First-principles data

Q: What does r2SCAN+rVV10 give for a (11$\bar{1}$)-oriented surface of Ag$_2$Bi$_2$WO$_7$ (Cc)?
A: The surface energy σ is 0.84 J m-2.